DFT results

[transition-state theory on RPBE//r²SCAN+rVV10] amorphous Si3N4 with 4.3 NH2 and 4.3 NH per nm², etch step (*N)3SiF + HF(g) + H2O(g) → (*N)2SiF2 + *NH + H2O(g) (HF breaking the Si-N back bond, with H2O as the proton's relay), at the Si that starts bonded to F at 1.61, N at 1.74, N at 1.74 and N at 1.75 Å, whose 1.74 Å bond breaks, 1.16 nm² cell (remark: r2SCAN+rVV10 missed its lab check on barriers; a lower path may exist; its edge-sharing tetrahedra may be unusually reactive; one patch of a glass that a learned potential made; one site of one small amorphous model; the surface is metastable, as it has a lower form): log10 of the rate constant in s⁻¹ for reaction from the adsorbed state at 25 °C = -20.5, log10 of the rate constant in s⁻¹ for reaction from the adsorbed state at 250 °C = -6.2, log10 of the rate constant in s⁻¹ for reaction from the adsorbed state at 600 °C = 1.4
[ωB97M-V//ωB97X-D3(BJ)] gas-phase negative-ion formation process BeCl + e⁻ → Cl⁻ + Be (remark: not checked against measurements): thermodynamic threshold (T = 0 K) = 0.27 eV
[r²SCAN+rVV10] hydroxylated monoclinic HfO2(001), with 7.6 bridging OH per nm², reaction O-H* + AlMe3 → O-AlMe2* + CH4 (first ligand exchange), cell area 1.06 nm²: energy of the slab's highest occupied state with respect to vacuum prior to reaction = -7.11 eV, energy of the slab's lowest unoccupied state relative to the vacuum level before reaction = -2.31 eV, top of the slab's occupied states referenced to vacuum after the step once any gaseous product has left = -6.12 eV, vacuum-referenced LUMO level of the slab after the step and desorption of any gaseous product = -2.95 eV
[harmonic transition-state theory on rev-vdW-DF2] reaction Zr(CH3NCH2)(N(CH3)2)3* → Zr(N(CH3)2)3* + CH3NCH2* on Si-terminated ZrSi2(021) (axes c < a < b) (remark: this method missed its lab check on barriers): log10 k_fwd (s⁻¹) at 200 °C = 0.1, log10 k_fwd (s⁻¹) at 300 °C = 2.5, log10 k_fwd (s⁻¹) at 400 °C = 4.2, log₁₀(k_−1/s⁻¹), reverse step, per site with θ = 1 for each reacting adsorbate, T = 300 °C = 2.8
[B2GP-PLYP-D3(BJ)//ωB97X-D3(BJ)] the gas-phase dissociative ionization e⁻ + C3H6 → CH3CHCH + H⁺ + 2 e⁻, parent molecule: propene (remark: this method's mean absolute error is over its lab check's limit): thermodynamic threshold (T = 0 K) = 18.25 eV
[r²SCAN ΔSCF] amorphous ternary oxide containing gallium and zinc in a mole ratio of 1 to 5, Zn atom (neighbours O at 1.88, 1.96 and 2.02 Å; H at 1.66 Å; nearest metal Zn at 2.84 Å; 1.66 Å from the defect) at an O vacancy holding one H (charge -1; as H on metal; the missing O was bonded to 1 Ga and 3 Zn; nearest metals Zn at 1.4 Å, Zn at 1.9 Å, Zn at 2.0 Å, Ga at 2.3 Å and Zn at 3.3 Å) (remark: not checked against measurements; a learned potential made the glass; it may ionize in a larger cell; metals trap two of the electrons, and in HSE06 such forms are almost never as stable as charge +1; without the cell's charged background, about 0.2 eV higher per unit of positive charge): Zn 2p chemical shift in binding energy, referenced to the average of all Zn sites in the defect-free film = -0.04 eV
[ωB97M-V//ωB97X-D3(BJ)] gas-phase cleavage of the parent ion B(SiCl₃)Cl₂⁺ into the fragment ion B(SiCl₃)Cl⁺ and atomic Cl (remark: not checked against measurements): dissociation energy at 0 K = 2.37 eV
[r²SCAN+rVV10] clean copper (111) surface, reaction Ti(NMe2)4 → Ti(NMe2)3* + NMe2* (dissociative adsorption), 0.88 nm² supercell (remark: not checked against measurements): adsorption energy of the reactant before it reacts (negative values mean binding) = -1.53 eV, reaction energy relative to the separated reactants = -1.19 eV, reaction energy for the lowest-energy site found, from separated reactants to product = -1.33 eV
[BEEF-vdW on rev-vdW-DF2 geometries] bare α-Al2O3(0001), ordered monolayer of the amine C6H7N (R-NH2 → RNH2*, R = phenyl), 2.56 molecules per nm², 1 per cell (remark: not checked against measurements): energy of reaction per attached molecule starting from the unfunctionalised substrate and the gas (negative if downhill) = -1.53 eV
[r²SCAN+rVV10] 5-layer stack of BN in Ab Ba Ac Cb Bc stacking, site order: bottom to top, uppercase = anion (remark: not checked against measurements): valence band edge Ev relative to the upper vacuum level (at fractional position 0.95 along the line from Γ to K) = -5.845 eV, layer-projected weight of the valence band maximum (VBM) on layer 1 from the bottom = 61 %, layer-projected weight of the valence band maximum (VBM) on layer 2 from the bottom = 38 %, layer-projected weight of the valence band maximum (VBM) on layer 3 from the bottom = 1 %, layer-projected weight of the valence band maximum (VBM) on layer 4 from the bottom = 0.00 %, layer-projected weight of the valence band maximum (VBM) on layer 5 from the bottom = 0.00 %
[ωB97X-D3(BJ)] reactant complex of the gas-phase reaction Hf(CH3O)3Cp + SiF(OH)(OSiH3)2 → Hf(OSiF(OSiH3)2)(CH3O)3 + CpH, singlet; second reactant: a molecular model of a silanol beside a fluoride; surface modeled: silica: entropy relative to the separated reactants at 298 K and 1 bar = -273.2 J/(mol K), d(Hf–O) of the additional bond between the reactants = 2.26 Å, Mayer bond order (MBO) of the additional Hf–O bond linking the reactants = 0.31, d(O–Si) of the additional bond between the reactants = 1.92 Å, Mayer bond order (MBO) of the additional O–Si bond linking the reactants = 0.56, sum of Hirshfeld charges on the atoms of the first reactant = 0.24 e
[DFT (r2SCAN)] polar orthorhombic (Pca21) Hf₀.₅Zr₀.₅O₂ with Sn on 12.5% of the cation sites, at zero stress, single quasirandom Hf₁₄Zr₁₄Sn₄O₆₄ supercell without domain walls, tensor axes: 1 long axis, 3 along P (P = 0 in fluorite) (remark: not checked against measurements): elastic constant C44 = 88 GPa, elastic constant C55 = 69 GPa, elastic constant C66 = 118 GPa
[rev-vdW-DF2] WCl3 adsorbed on Si-terminated tetragonal WSi2(112): d_min(W–Si), adsorbate W to surface Si = 2.46 Å, shortest W_ads–W_surf distance = 3.15 Å, d_min(Cl–Si), adsorbate Cl to surface Si = 2.19 Å, longest intra-adsorbate W-Cl bond length = 2.73 Å
[RPBE] Cu substituting for Sc at the Σ5 (210)[001] symmetric tilt grain boundary in L12 Al3Sc, one solute atom per 1.12 nm² (remark: not checked against measurements): solute-induced change in the work of separation per solute atom in the Rice-Wang model, lowest-energy site on either fracture surface (negative = embrittling) = 0.12 eV
[rev-vdW-DF2] CH3CH2CH3 adsorbed on Ni/Si-terminated NiSi(010) (axes b < a < c): intra-adsorbate C–C bond length = 1.52 Å
[DFT-PBEsol] alpha-quartz SiO2 in P3221, Hf migration by the interstitial mechanism, path: the lowest for long-range travel along one line, charge +4 (remark: depends on the cell's size; not checked against measurements): activation energy for migration = 1.04 eV